First-principles data

1. Cl6Fr3U [P21/c]: r2SCAN+U shortest U–Cl distance 2.77 Å, shortest Fr–Cl distance 3.47 Å
2. Cu5Zr [P6/mmm]: r²SCAN nearest-neighbour Cu–Cu distance 2.41 Å, shortest Zr–Cu distance 2.78 Å
3. Ir4Y3Zr7 [C2/m]: r²SCAN shortest Zr–Ir distance 2.68 Å, shortest Y–Ir distance 3.08 Å
4. Cu2InMg2 [C2/m]: r²SCAN nearest-neighbour Cu–Cu distance 2.39 Å, shortest Cu–In distance 2.60 Å, shortest Mg–Cu distance 2.76 Å
5. CoPdZnZr [F-43m]: r²SCAN shortest Co–Zn distance 2.71 Å, shortest Zr–Co distance 2.71 Å, shortest Zr–Pd distance 2.71 Å
6. AuCa5 [Pnma]: r²SCAN shortest Ca–Au distance 2.96 Å
7. CoO24P6Sb3 [P1]: r2SCAN+U shortest P–O distance 1.49 Å, shortest Co–O distance 1.95 Å, shortest Sb–O distance 1.95 Å
8. C12H13B2N [P-1]: r2SCAN+rVV10 shortest C–H distance 1.08 Å, shortest H–B distance 1.20 Å, shortest C–N distance 1.35 Å, nearest-neighbour C–C distance 1.37 Å
9. Cu2F8TlZr [C2/m]: r2SCAN+U shortest Cu–F distance 1.95 Å, shortest Zr–F distance 2.01 Å, shortest Tl–F distance 2.80 Å
10. CaTi2Ga4 [I4/mmm]: r²SCAN nearest-neighbour Ga–Ga distance 2.67 Å, nearest-neighbour Ti–Ti distance 2.74 Å, shortest Ca–Ga distance 2.90 Å
11. CrRu5 [Amm2]: r²SCAN shortest Cr–Ru distance 2.62 Å, nearest-neighbour Ru–Ru distance 2.63 Å
12. O12Pa3PbRb4 [Im-3m]: r²SCAN shortest Pa–O distance 2.13 Å, shortest Pb–O distance 2.22 Å, shortest Rb–O distance 3.08 Å